Simulation summary

1. a-InGaZnO$_{4}$ (low density, 5.53 g/cc), In atom (bonded to 5 O; 3.74 Å from the defect) at an O vacancy holding one H (charge +1; as H on metal; the missing O was bonded to 3 Ga and 1 Zn; nearest metals Ga at 2.1 Å, Zn at 2.2 Å, Ga at 2.4 Å, Ga at 2.5 Å and Ga at 3.1 Å): r2SCAN meta-GGA (remark: not checked against measurements; a learned potential made the glass; the structure isn't a minimum in HSE06; without the cell's charged background, about 0.2 eV higher per unit of positive charge; with the core hole its sign may differ) initial-state In 1s binding-energy shift (relative to its element's mean in the defect-free film) 0.20 eV, initial-state In 1s binding-energy shift (relative to the same atom without the defect) 0.20 eV